Compound  System  Functional  Remark  Result
amorphous multicomponent oxide with In, Ga and Zn cations in a mole ratio of 2:1:1  O atom (bonded to 1 In, 1 Ga and 2 Zn; 3.06 Å from the defect) at an O vacancy (charge +2; the missing O was bonded to 1 In, 2 Ga and 1 Zn; nearest metals Ga at 2.1 Å, Ga at 2.2 Å, In at 2.7 Å, Ga at 3.0 Å and Zn at 3.1 Å)  HSE06 on r²SCAN geometries  such values missed their lab check; a learned potential made the glass; includes a lasting rearrangement of the glass  quadrupole coupling C_Q of ¹⁷O -3.36 MHz
SiMe3(NMe2) adsorbed on α-cristobalite SiO2(101) with 2.4 OSiMe3 and 2.4 OH per nm²  undissociated, 0.61 molecules/nm²  RPBE-D3//r²SCAN+rVV10  not checked against measurements; one of several forms of this termination  adsorption energy (negative if bound) -0.48 eV
ionizing collision of an electron with a free TiCl(NH₂) molecule producing Ti(NH₂) + Cl⁺ + 2e  -  PBE0-D3(BJ)//ωB97X-D3(BJ)  not checked against measurements  thermochemical threshold energy at 0 K 17.97 eV
single Ru adatom on Cu(111) with Ge in a quarter of its top layer  -  PBEsol  the same calculation in r2SCAN+rVV10 missed its lab check on metal adatoms; functionals disagree on its spin; the added element's arrangement is assumed  adsorption energy from the free atom (negative if bound) -4.233 eV